Calculated properties

Formula, Symmetry, System, Theory, Remark, Result
TaSe2, R-3m, -, HSE06+D3(BJ), -, average DOS within approximately ±0.2 eV of the Fermi level 0.452 states/eV per atom; average vF 5.966 10⁵ m/s
FeCo4 intermetallic, I4/m, "(1 0 0) surface, 9.4 Å thick layer", r2SCAN+rVV10, -, average DOS within approximately ±0.2 eV of the Fermi level 0.792 states/eV per atom; spin polarization near the Fermi level -67.77 %; maximum atom-resolved spin moment 3.150 Bohr magnetons
LaZnGa3, P21/m, "(001) surface, 22.8 Å film", hybrid DFT (HSE06), -, average DOS within approximately ±0.2 eV of the Fermi level 0.263 states/eV per atom
InB4Sb5, Imm2, -, DFT-PBEsol, -, average DOS within approximately ±0.2 eV of the Fermi level 0.138 states/eV per atom
RhCu5, P4/mmm, "(110) surface, 5.5 Å film", DFT-PBEsol, doubtful, average DOS within approximately ±0.2 eV of the Fermi level 0.884 states/eV per atom
Ca3Zn2Ga, P4/mmm, "(110) surface, 5.1 Å film", N12, doubtful, average DOS within approximately ±0.2 eV of the Fermi level 0.761 states/eV per atom
BaSrAu4 intermetallic, -, "(100)-oriented film, thickness ≈ 7 Å, indexed as {11-20} in the underlying hexagonal cell, Cu substituted for the outermost Au", DFT (r2SCAN), -, average DOS within approximately ±0.2 eV of the Fermi level 0.373 states/eV per atom
LaSb (lanthanum antimonide), -, "(110)-oriented film, thickness of about 15 Å, with substitution of the outermost La by Lu", WC, -, average DOS within approximately ±0.2 eV of the Fermi level 0.577 states/eV per atom
Sr2Au intermetallic, Pnnm, "(0 0 1) surface, 9.0 Å thick layer", optB88-vdW, -, average DOS within approximately ±0.2 eV of the Fermi level 0.727 states/eV per atom
Y2CuSe (yttrium copper selenide), Cmcm, -, DFT (LDA), -, average DOS within approximately ±0.2 eV of the Fermi level 0.656 states/eV per atom
La6ZnIn intermetallic, I4/mmm, "(1 0 0) surface, 7.9 Å thick layer", DFT (r2SCAN), -, average DOS within approximately ±0.2 eV of the Fermi level 1.105 states/eV per atom
Y3RuAl3Sn2, P-62m, -, vdW-DF2, -, average DOS within approximately ±0.2 eV of the Fermi level 0.387 states/eV per atom